NiPtSi₂ (#11), (001) surface plane, no spin by r²SCAN -> surface energy 1.58 J/m2
Al₂SiTe (#122) by r²SCAN -> lattice thermal conductivity in its best direction at 300 K by the Boltzmann equation in r2SCAN 16.28 W/(m K)
Th₄AlGe (#97) by r²SCAN+rVV10 -> width of the hyperbolic range of photon energy 0.00 eV, chroma C* 2, lightness L* 86, redness a* 0.00, yellowness b* -1, least plasma energy over polarisations 3.64 eV
Ni2AuTeO6 (P1) by r²SCAN+U -> bulk modulus 143 GPa